Within DFT-r2SCAN, the (3 1 0) cubic nickel indium nitride Ni3InN surface in #221 (ISPIN = 1) is found to have a surface formation energy of 1.41 J/m^2.
Within DFT-HSE06, tetragonal AgCuHgGeTe4 in #82 is found to have a calculated minimum direct energy gap of 0.28 eV, a theoretical density of 6.50 g/cm³ and an energy relative to competing phases of 5 meV per atom.
Within G₀W₀@r2SCAN (with r2SCAN's spin-orbit coupling added), c-BAs is found to have a calculated Eg^dir (G0W0+SOC) of 4.10 eV and a calculated minimum direct gap minus fundamental gap from G0W0 with spin-orbit coupling of 2.11 eV.
Mg2CoNb2O8 in C2/c was studied in HSE06, on the structure from r2SCAN+U, of the electrons alone, at long wavelengths, where its n (HSE06) equals 2.035 and its birefringence at the HSE06 level equals 0.079.
CdZn2O3 in Imm2 was studied in DFT-r2SCAN, where its r2SCAN-BTE κl ∥ a at room temperature equals 19.37 W m⁻¹ K⁻¹, its κ_lat,b (300 K, BTE, r2SCAN) equals 12.93 W m⁻¹ K⁻¹, its lattice contribution to the c-axis thermal conductivity at room temperature from Boltzmann transport theory at the r2SCAN level equals 13.64 W m⁻¹ K⁻¹, its mean free path above which phonons carry half of the heat at room temperature (Boltzmann transport, r²SCAN) equals 59.1 nm, its mean κ_lat at room temperature with no phonon–isotope scattering (r2SCAN phonon BTE) equals 16.11 W m⁻¹ K⁻¹ and its relative weight of four-phonon processes in the scattering of heat-conducting phonons at room temperature (r2SCAN Boltzmann transport) equals 12.8 %.
VSiO3 in C2/c was studied in DFT-r2SCAN, where its magnetic moment equals 0.00 μ_B/atom.
In experiments on Bi2Ti4O11 (C2/c), the optical gap is 3.24 eV (monoclinic, powder, UV-Vis diffuse reflectance). monoclinic bismuth titanium oxide Bi2Ti4O11 in #15 was studied in r2SCANh, where its calculated band gap equals 3.39 eV.
Within DFT-r2SCAN, PbTi2O6 in P-31m is found to have a K0 of 184 GPa.
tetragonal intermetallic Ta8Ir in #139 was studied in r2SCAN+rVV10, for the best-conducting or the mean polarisation (remark: above a zero of ε1 at 3.15 eV that is too damped to count), where its Epl of the lowest plasmon mode (best-conducting or average polarization) equals 22.61 eV.
the (3 1 0) tetragonal ordered Ag2Te0.5Se2.5 surface in #87 was studied in r2SCAN+rVV10, where its surface formation energy equals 0.49 J/m^2.
Within DFT-r2SCAN, cubic copper vanadium selenide Cu3VSe4 in #215 (temperature: 600, carriers: electrons, doping: 19) is found to have a ratio of the maximum n-type power factor along the best axis to the worst-axis power factor at the same carrier concentration (AMSET, 600 K) of 1.0, a maximum figure of merit zT under electron doping at 600 K using an assumed lattice thermal conductivity of 0.63, an electron DP constant of 1.7 eV and an electronic relative permittivity εel provided to AMSET of 8.0.
ScIn(BO3)2 in R-3 was studied in DFT-HSE06, where its calculated band gap equals 5.99 eV.